formula	space group	method	result
Y6AgIn2	P42/mnm, No. 136	r2SCAN	electrons outside the atoms per formula unit 0.21
Y3PtO	Cmcm, No. 63	r2SCAN	mean Bader basin volume (Y) 17.1 Å³; mean Bader basin volume (Pt) 36.6 Å³; mean Bader basin volume (O) 14.4 Å³
CsNa3Hg	P21/m	r2SCAN	states at the Fermi level per eV per atom of its element (Hg 5d) 0.005
ZrFe4In	F-43m	r2SCAN	log moment slope with log volume 1.11; hydrostatic bulk modulus 115 GPa